First-principles data

[r2SCAN+SOC] YPd₃Al₂ (P6/mmm): mean atomic volume = 17 Å^3/atom